DFT results

FeCoNi in No. 156, +0.5% biaxial strain in the (0001) plane by PET-OMat-S (machine-learned potential) → strain energy Es 0.647 meV per atom, mean in-plane normal stress in the tension-positive convention 1.842 GPa
Mg14AlGa in No. 38, +4.5% shear strain between [100] and [001] by PBEsol (remark: doubtful) → strain energy Es 1.675 meV per atom
Fe2CoNi in No. 123, +3% shear strain between [001] and [100] by PET-OMat-S (machine-learned potential) → strain energy Es 3.283 meV per atom, shearing stress (τ) 3.057 GPa
2H-ZnS, +2% biaxial strain in the (0001) plane by Stillinger-Weber (force field) → strain energy Es 4.617 meV per atom, mean in-plane normal stress in the tension-positive convention 1.893 GPa
Al4SbAs3 in P-43m, -0.75% biaxial strain in the (001) plane by PBE → strain energy Es 0.909 meV per atom, mean in-plane normal stress in the tension-positive convention -0.752 GPa
CdZnW2O8 in No. 3, +2% uniaxial strain along [010] by CHGNet 0.3.0 (machine-learned potential) → strain energy Es 1.099 meV per atom, σ (uniaxial, tension positive) 1.345 GPa
wurtzite BeTe in No. 186, -1.2% biaxial strain in the (0001) plane by GFN1-xTB (tight binding) → strain energy Es 4.197 meV per atom, mean in-plane normal stress in the tension-positive convention -2.682 GPa
ZnIn2 in No. 140, +2.4% uniaxial strain along [001], other dimensions held by PET-MAD-S 1.6 (machine-learned potential) → strain energy Es 2.249 meV per atom, σ (uniaxial, tension positive) 1.324 GPa
KAu3S2 in No. 12, +2.25% uniaxial strain along [001] by PBE → strain energy Es 0.375 meV per atom, σ (uniaxial, tension positive) 0.225 GPa
KNaH2Te2 in No. 6, +3.6% uniaxial strain along [010], other dimensions held by PET-MAD-S 1.6 (machine-learned potential) → strain energy Es 2.144 meV per atom, σ (uniaxial, tension positive) 0.632 GPa
TlGaPAs in No. 25, +1% uniaxial strain along [001] by PBEsol → strain energy Es 0.444 meV per atom, σ (uniaxial, tension positive) 0.608 GPa
PdNi3Ge2Si2 in Pm, +1.5% biaxial strain in the (010) plane by MACE-MPA-0 (machine-learned potential) → strain energy Es 2.197 meV per atom, mean in-plane normal stress in the tension-positive convention 1.750 GPa